Compound  System  Functional  Remark  Result
BaTiO3/PbTi0.75Sn0.25O3 grown on PbTi0.75Sn0.25O3(001)  -  a dielectric-dependent hybrid+SOC  -  hole barrier from the first layer into the second -0.616 eV; computed first layer's gap 3.199 eV; computed second layer's gap 2.601 eV
film of Fd-3m LaPt2 (110) on R-3c LaAlO3 (10-14)  -  r²SCAN+rVV10  -  shortest distance across 2.27 Å; interface dipole -1.59 eV
crystalline Mo on a-ZrO2, with 7 interfacial O atoms per nm²  -  r²SCAN  a learned potential made the glass; this method failed its lab check  effective work function 4.355 eV
Sc on ZnSe(110)  -  r²SCAN  -  interface energy -3.01 J/m²
crystalline Ti3AlN4 on a-HfO2, with 2 interfacial O atoms per nm²  -  r²SCAN  a learned potential made the glass  work function of the parted electrode 4.614 eV; unrelaxed work of separation 3.327 J/m²
film of Fm-3m Rh (110) on F-43m AlP (110)  -  r²SCAN+rVV10  this method failed a lab check: work of separation  work of separation 3.59 J/m²
R-3c MgCO3 (10-14) deposited on R-3c AlF3 (10-14)  -  r²SCAN+rVV10 with HSE06 band edges  -  valence offset (film less substrate) 1.82 eV; conduction offset (film less substrate) -1.77 eV
film of Fd-3m Ge (111) on P-3m1 CaMg2N2 (0001)  -  r²SCAN+rVV10  -  work of separation 1.38 J/m²; shortest distance across 1.91 Å; interface dipole 2.03 eV
Pnma SrCaGe(001) on Cmc21 Mg2PN3(100)  -  r²SCAN+rVV10 with HSE06 band edges  -  valence offset (film less substrate) 2.36 eV; conduction offset (film less substrate) -1.93 eV
platinum substitution for titanium at the TiSi(101)/Si(001) interface  1.69·10¹⁴ at./cm²  HSE  another sort of site lies lower; a lone dopant may differ; an idealized interface; the same calculation in r2SCAN failed its lab check  electron barrier 0.60 eV; hole barrier 0.56 eV
TiN (001) coating on ZrO2-ended BaZrO3 (001) (cubic perovskite type)  -  r²SCAN+rVV10 with HSE06 band edges  -  electron barrier 0.93 eV
Zr3Ga2 contact on c-BN (001)  -  r²SCAN with HSE06 band edges  this method failed its lab check  electron barrier 3.17 eV; hole barrier 2.61 eV
Pmc21 InGaN2(010) [wurtzite (10-10)] on I-42d SiO2(110)  -  r²SCAN+rVV10 with HSE06 band edges  -  valence offset (film less substrate) 2.75 eV; conduction offset (film less substrate) -3.49 eV
ZrW2 contact on ZnO (000-1)  -  r²SCAN  -  interface energy -3.69 J/m²
In0.0625Al0.3125Ga0.625P/In0.25Al0.3125Ga0.4375P grown on GaAs(110)  -  HSE06+SOC  -  electron barrier from the first layer into the second 0.064 eV; hole barrier from the first layer into the second 0.051 eV; computed first layer's gap 1.979 eV; computed second layer's gap 2.095 eV
P4/mmm TiAlN2(001) [rock salt (100)] on F-43m CdSe(110)  -  r²SCAN+rVV10  this method failed a lab check: work of separation  work of separation 0.98 J/m²